{"compound": "orthorhombic V4SiC2", "space_group": "Cmcm, #63", "system": "dilute W impurity", "method": "GGA-PBEsol", "W solution enthalpy [eV]": 0.20, "E_sol(W) at the solubility limit [eV]": 0.20, "ΔV_rel(W) [Å³]": 2.2}
{"compound": "triclinic La4Bi2O9", "space_group": "P1, #1", "system": "start: r²SCAN", "method": "G0W0 from r2SCAN", "minimum direct G0W0 band gap (r2SCAN starting point) [eV]": 4.33, "minimum direct gap minus fundamental gap from G0W0 on top of r2SCAN [eV]": 0.18}
{"compound": "tetragonal PbZrO4", "space_group": "I41/a, #88", "method": "r²SCAN", "mass per unit volume [g/cm3]": 8.24, "ΔE vs. competing phases [meV/atom]": 47, "E_coh [eV atom⁻¹]": 5.62}
{"compound": "monoclinic W11Mo5", "space_group": "Pm, #6", "system": "hydrogen interstitial", "method": "r²SCAN", "Eb of one added H atom [eV]": -0.66, "volume change on inserting one H atom [Å³]": 2.9, "Δμ_tot of the cell upon incorporation of a single H atom [μ_B]": 0.00}